First-principles data

Formula; Symmetry; Case; Theory; Remark; Result
amorphous InGaZnO4 capped with amorphous SiO2; -; "O atom (bonded to 1 H at 1.01 Å, 2 In at 2.12 to 2.19 Å and 1 W at 2.37 Å; bonded to the added H and W; 6.0 Å into the amorphous InGaZnO4 from the other interface) at W on Ga's site with added H (charge +3; spin moment 1 μB; 6.8 Å into the amorphous InGaZnO4 from the interface) in a stack"; HSE06 ΔSCF; "atoms' shifts narrowly missed their lab check; one small model of the interface; the mean of any spin-split line; includes a wider rearrangement of the stack; an unsure alignment"; core-level O 1s binding-energy shift (relative to the mean line inside the amorphous InGaZnO4 without the defect) 1.93 eV
monoclinic hafnium(IV) oxide; P21/c, #14; Pd(Hf) defect, charge +1, spin 1/2, about C1 symmetry, nucleus: Hf with 7 O at 2.03 to 2.33 Å, 2.33 Å from the atom with the most spin; PBEsol on HSE06 geometries; -; net spin on the atom (in its Voronoi cell) -0.008 electrons
perovskite-type BaZrO3 in which cadmium replaces 1 of the barium atoms in 8 formula units; -; zero-stress geometry, space group Pm, pseudocubic a ≤ b ≤ c, one domain, T = 0 K, clamped lattice; DFT-LDA; "the same calculation in r2SCAN+rVV10 missed its lab check; the cell is polar, so this may be a frozen ferroelectric's response"; "mean static permittivity 37.6; static permittivity along a 39.1; static permittivity along b 38.3; static permittivity along c 35.4"
amorphous Ta2O5 with a surface OH concentration of 4.7 per nm²; -; reaction O-H* + AlCl3 → O-AlCl2* + HCl (first ligand exchange), periodic surface cell, 1.27 nm²; transition-state theory on ωB97M-V//r²SCAN+rVV10; "r2SCAN+rVV10 missed its lab check on barriers; a higher saddle may lie on the way; one patch of a glass that a learned potential made; other bonds change too"; "log10 of the rate constant of crossing the barrier in s⁻¹ (from the adsorbed state, 100 °C) -2.4; log10 of the rate constant of crossing the barrier in s⁻¹ (from the adsorbed state, 200 °C) 0.8; log10 of the rate constant of crossing the barrier in s⁻¹ (from the adsorbed state, 300 °C) 3.0; log10 of the rate constant of crossing the barrier in s⁻¹ (from the adsorbed state, 400 °C) 4.5"
amorphous ternary oxide containing indium and zinc in a mole ratio of 1 to 5; -; "Zn atom (bonded to 4 O; 2.59 Å from the defect) at interstitial H (charge -1; as H on metal; nearest metals Zn at 1.7 Å, Zn at 1.7 Å, Zn at 2.1 Å, Zn at 2.6 Å and In at 3.1 Å)"; r2SCAN meta-GGA; "such values missed their lab check; a learned potential made the glass; usually not the lowest form at this charge"; "quadrupole coupling C_Q of ⁶⁷Zn 13.8 MHz; field-gradient asymmetry η 0.09"
MoS2; P63/mmc; 2H polytype, in tension along [0001], other stresses relaxed; r²SCAN+rVV10; -; "shortest Mo-S distance (among the unstrained crystal's neighbours, at the highest stress) 2.4 Å; longest Mo-S distance (among the unstrained crystal's neighbours, at the highest stress) 2.40 Å"
bare Ru(0001); -; "band of the in-plane vibration of H bonded to three Ru (the lower in wavenumber of 2 such; one mode per cell) at the reacting site after the step NH3 → NH2* + H* (NH3 dissociates at a bond to H), 1.0 nm² cell"; r²SCAN+rVV10; "not checked against measurements; the product may have lower forms"; infrared intensity (per cell, field normal to the surface) 0.0 km/mol
monoclinic ZrO2; P21/c; Ti on Zr's site next to a vacancy of O, in its lowest form at each charge; HSE06 hybrid DFT; not checked against measurements; "lowest principal value of the elastic dipole (positive if it expands the crystal) (charge +2, Fermi level at the valence band top) -14.1 eV; middle principal value of the elastic dipole (positive if it expands the crystal) (charge +2, Fermi level at the valence band top) -3.8 eV; highest principal value of the elastic dipole (positive if it expands the crystal) (charge +2, Fermi level at the valence band top) -0.2 eV"
the gas-phase reaction MoCp2 + SiF(OH)(OSiH3)2 → MoH(OSiF(OSiH3)2)Cp2; -; "second reactant: a molecular model of a silanol beside a fluoride; surface modeled: silica"; ωB97M-V//ωB97X-D3(BJ); not checked against measurements; activation enthalpy at 298 K (from separated reactants, triplet path) 68.3 kJ/mol
amorphous ternary oxide containing gallium and zinc in a mole ratio of 5 to 1; -; "H atom (neighbours Ga at 1.70 Å (which has 3 O), Ga at 1.74 Å (3 O); nearest O at 2.65 and 2.74 Å) at an O vacancy holding one H (charge +1; as H on metal; the missing O was bonded to 2 Ga and 1 Zn; nearest metals Ga at 2.0 Å, Ga at 2.0 Å, Zn at 2.6 Å, Ga at 3.1 Å and Ga at 3.3 Å)"; HSE06 on r²SCAN geometries; "such values missed their lab check, which had only other elements; a learned potential made the glass"; "quadrupole coupling C_Q of ²H 0.063 MHz; field-gradient asymmetry η 0.46"
beta-trisilicon tetranitride; P63/m, #176; Ti(Si)–V(N) complex, N site surrounded by 3 Si atoms averaging 1.73 Å away, m_tot(q = 0) = 1 μB, m_tot(q = -1) = 0 μB; HISS; "a lower electronic state was found; such barriers missed their lab check, and real ones can be far lower"; "classical capture barrier from the configuration-coordinate curves (electron capture at charge 0) 1.08 eV; Marcus capture barrier (electron capture at charge 0) 1.16 eV; classical capture barrier from the configuration-coordinate curves (hole capture at charge -1) 2.00 eV; Marcus capture barrier (hole capture at charge -1) 1.28 eV"
N migration at Rh(100) (toward the bulk); -; θ_N = 5.2 nm⁻² (3 atoms/cell), least-bound adatom, IS: lowest on-surface minimum, FS: lowest subsurface minimum at depth ≤ 2.15 Å, rest of the adlayer still adsorbed; RPBE on rescaled rev-vdW-DF2 geometries; not checked against measurements; overall barrier (without zero-point energy) 1.38 eV
wurtzite aluminium nitride; -; Na(Al) defect, charge 0, spin 1, about Cs symmetry, nucleus: N with 3 Al at 1.88 to 1.91 Å and 1 Na at 2.21 Å, with the most spin, mean of 2 alike; HSE06 hybrid DFT; -; net p spin on the atom (in its PAW sphere) 0.495 electrons
zincite (zinc monoxide); -; Cu(Zn)–Li(Zn) complex, net charge 0, S = 1 spin state, roughly Cs-symmetric; r²SCAN on HSE06 geometries; -; "net spin on all the Cu atoms 0.90 electrons; net spin on all the Li atoms 0.00 electrons; net spin on all the O atoms 1.00 electrons; net spin on all the Zn atoms 0.09 electrons"
cleavage of Si2H6* into SiH3SiH2* and H* on the (100) face of Co/Si-terminated CoSi predosed with 2.6 acac per square nanometre; -; 1.56 nm² cell, acac: acetylacetonate; optB88-vdW//rev-vdW-DF2; "the same calculation in rev-vdW-DF2 missed its lab check on clean surfaces' barriers; the clean surface's cell may differ in width"; energy of the transition state less that on the clean surface, both relative to the gas 1.47 eV
glassy GeSe2; -; one CO2 molecule, energetically preferred site in one glass model, centered 3.15 Å from the nearest atom of the unperturbed network, closest approach C–Se at 3.34 Å; r²SCAN on r²SCAN+rVV10 geometries; "not checked against measurements; a learned potential made the glass"; solution energy (from the free gas, negative if bound) -0.09 eV
a Ga dangling bond (backed by three As) near the interface of Al2O3 on In0.5Ga0.5As(110); -; 0.8 Å into the In0.5Ga0.5As from interface 2, the lower (110) face of In0.5Ga0.5As against Al2O3, total charge +1, reaction: Ga-H + H in a bond of the channel → bare Ga + H2; HSE06 hybrid DFT; "one path at one site in one model; the bonds that change differ from those named; not checked against measurements"; "forward barrier 0.93 eV; reverse barrier 1.20 eV; reaction energy (final less initial state) -0.27 eV"
substitutional vanadium on an ruthenium site in a-Ru46W28N26; -; mean value over the sites sampled; r2SCAN meta-GGA; "not checked against measurements; a learned potential made the glass; some hops don't start from their lowest state; some hops differ from the host atom's; only 2 sites gave a value; sites were chosen for an easy hop of the host's atom"; binding energy to a neighbouring Ru vacancy (positive if they attract) 0.07 eV
amorphous HfSiO4; -; reaction Hf-O + H2S → Hf-SH + H-O of one molecule with one Hf-O bond, at one 2.06 Å bond picked as typical, with the attacked Hf bonded to 6 O, and the leaving O to 3 Hf at angles of 111° and 115° to the bond; r²SCAN on r²SCAN+rVV10 geometries; "the same calculation in r2SCAN+rVV10 missed its lab check on reaction energies; a learned potential made the glass; other bonds change too; the search is unsure in glasses with a metal; the attacked bond doesn't fully break"; reaction energy (from the free gas and the empty glass, negative if favourable) 1.33 eV
acetylacetone (enol) adsorbed on bare 4H-SiC(11-20); -; associative (non-dissociative) adsorption at 0.93 nm⁻²; r²SCAN+rVV10; "this method missed its lab check; at best metastable, as a reacted form is lower in r2SCAN+rVV10"; adsorption energy (negative if bound) -3.81 eV
clean Au(111); -; ordered monolayer of the amine C6H7N (R-NH2 → RNH2*, R = phenyl), coverage 4.58 molecules nm⁻², 2 per surface cell; r²SCAN+rVV10 on rev-vdW-DF2 geometries; "not checked against measurements; without the herringbone reconstruction"; work function of the uncoated surface 5.29 eV
Cu3Sn; Pmmn; cleavage on the (011) plane, D0a structure, axes b < c < a, cut between atomic planes 0.61 Å apart, with Cu outermost on both sides; r2SCAN meta-GGA; -; "traction (at a rigid opening of 0.15 Å) 9.05 GPa; traction (at a rigid opening of 0.3 Å) 13.9 GPa; traction (at a rigid opening of 0.45 Å) 16.4 GPa; traction (at a rigid opening of 0.53 Å) 16.5 GPa; traction (at a rigid opening of 0.6 Å) 16.5 GPa; traction (at a rigid opening of 0.8 Å) 15.7 GPa"
CF on trimethylsilylated α-cristobalite SiO2(101) (2.4 OSiMe3 and 2.4 OH per nm²); -; associative (non-dissociative) adsorption at 0.61 nm⁻²; r²SCAN+rVV10; "distant slab atoms move, so it may depend on the cell's size; one of several forms of this termination; at best metastable, as a reacted form is lower in r2SCAN+rVV10"; "net Bader charge on the adsorbate 0.00 e; vacuum level shift on adsorption -0.06 eV; magnitude of the adsorbate's Hirshfeld spin moment 0.91 μB"
Cu2O; Pn-3m; vacancy of Cu, net spin 1 μB at charge 0 and 0 μB at charge -1, in a metastable form at charge 0; DD-r²SCAN; such values missed their lab check; "vertical emission energy if radiative (electron capture at charge 0) 1.64 eV; vertical photoionization energy (hole release from charge 0) 0.50 eV"
amorphous Ga-Zn oxide (Ga:Zn = 1:5); -; Ga atom (bonded to 4 O at 1.82 to 1.89 Å), defect-free, quenched sample 4; LAK on r²SCAN geometries; "such values missed their lab check; a learned potential made the glass"; quadrupole coupling C_Q of ⁷¹Ga 18.1 MHz
N2H4 on PF3-precovered Mo(110) (3.6 PF3/nm²); -; cell cross-section 1.12 nm^2; RPBE//rev-vdW-DF2; the same calculation in rev-vdW-DF2 missed its lab check on clean surfaces; "adsorption energy (negative if bound) -1.35 eV; change in adsorption energy from the clean surface (positive if weaker) -0.44 eV"
bare Cu(111); -; "C atom (bonded to 3 H and C; one of 2 alike) of intact adsorbed AlMe2(OiPr), coverage 0.67 per nm²"; r²SCAN ΔSCF on r²SCAN+rVV10 geometries; its lab check passed, but had no case like this; core-level C 1s binding energy (from the Fermi level, calibrated to one measured line) 284.33 eV
the aqueous equilibrium [NbO(C3H2O4)(OH)(H2O)2] + C3H4O4 ⇌ [NbO(C3H2O4)(C3H3O4)(H2O)2] + H2O; -; ligand, in any protonation state: malonate; ωB97M-V/C-PCM//B3LYP-D4 with no outer waters; not checked against measurements, and ωB97M-V/SMD's mean absolute error on binding constants is 9.3 log units; log10 of the equilibrium constant at 25 °C 1.9
ZrO2/SiO2 on Si(001); -; "O atom (bonded to 2 Si at 1.61 to 1.64 Å with an angle of 140°; 3.5 Å from the defect's centre; 0.8 Å into the amorphous SiO2 from the Si/SiO2 interface at the channel's lower face) at a Si dangling bond (backed by three Si) (charge 0; spin moment 1 μB; 0.7 Å into the Si from the Si/SiO2 interface at the channel's lower face) in a stack"; HSE06 hybrid DFT; one small model of the interface; intrinsic-atomic-orbital (IAO) charge of O (ground state) -0.90 e
MgZnO2 (Pmc21) with 6.25% of the Mg sites occupied by Si (1.3×10²¹ cm⁻³); -; ordered-alloy model without spin-orbit coupling, periodic arrangement of neutral dopant atoms, undoped bulk r2SCAN cell dimensions; r2SCAN meta-GGA; the same calculation in HSE06 missed its lab check; "optical effective mass along a (undoped host with as many electrons in rigid bands) 0.591 m_e; optical effective mass along b (undoped host with as many electrons in rigid bands) 0.612 m_e; optical effective mass along c (undoped host with as many electrons in rigid bands) 0.599 m_e"
B- and P-doped silica glass with B:P:Si = 3:2:14 (simulated as Si28B6P4O75); -; reaction B-O + HBr → B-Br + H-O of one molecule with one B-O bond, one typical site, d(B–O) = 1.36 Å, ∠B–O–Si = 137°, attacked B coordination 3 O, leaving O coordination 1 B + 1 Si; PBE0-D3(BJ) on r²SCAN+rVV10 geometries; "not checked against measurements; the glass is a bond-switching model"; energy of the molecule beside the bond before it reacts (relative to the free gas and the empty glass) 0.15 eV
amorphous Hf2Si2O5N2; -; reaction Si-O + NH3 → Si-NH2 + H-O of one molecule with one Si-O bond, lowest found in a search over such bonds; PBE0-D3(BJ) on r²SCAN+rVV10 geometries; "the same calculation in r2SCAN+rVV10 missed its lab check on reaction energies; a learned potential made the glass; the search is unsure in glasses with a metal"; reaction energy (from the free gas and the empty glass, negative if favourable) -0.27 eV